Calculated properties

Task: estimate the PBEsol result for the band of the Si-H stretch of SiH bonded to Ge and two Si (one mode per cell) at the reacting site before the step Cl* + H* → HCl(g) (at two bonded surface atoms (Ge-Cl and Ge-H)) on otherwise H-covered Si(110) (1.3 nm² cell) (remark: not checked against measurements; rough, from few k-points).
Answer: infrared intensity (per cell, summed over both in-plane directions) 58 km/mol

Q: What does PBEsol give for the band of the antisymmetric C-H stretch of CH3 bonded to N (the 3rd highest in wavenumber of 3 such; 2 modes per cell) at the reacting site after the step O-H* + O-Hf(C5H5)(NMe2)2* → (O)2Hf(C5H5)(NMe2)* + HNMe2 (earlier: HfCp(NMe2)3 binds at O-H and loses NMe2 as HNMe2) on a-SiO2 (4.1 OH/nm²) (in-plane cell area of 1.5 nm²) (remark: not checked against measurements; one small patch, and a learned potential made the glass; the product may have lower forms; rough, from few k-points)?
A: The infrared intensity (per cell, summed over both in-plane directions) is 98 km/mol.